With PBEsol-1/2, we obtain for ordered Hg0.5Cd0.5Te0.5Se0.5 (space group No. 160) an offset of the smallest direct gap above the band gap calculated with PBEsol-1/2 of 0.00 eV.
With PBEsol-1/2, we obtain for TiV2O7 (space group No. 205) an offset of the smallest direct gap above the band gap calculated with PBEsol-1/2 of 0.00 eV.